When MgCp2 adsorbed on hydroxylated monoclinic HfO2(-111), with 2.3 terminal OH and 2.3 bridging OH per nm² (coverage 0.76 per nm², intact) is calculated with r2SCAN+rVV10 (remark: partly dissociated, with a bond stretched by over 18%), the closest bonding distance of adsorbate C to surface Hf is 2.58 angstrom, the closest bonding distance of adsorbate Mg to surface O is 2.03 angstrom, the largest change in Mg-C bond length on adsorption is 0.966 angstrom, the largest-magnitude change in C-C bond length on adsorption (signed) is -0.035 angstrom and the largest change in C-H bond length on adsorption is 0.013 angstrom.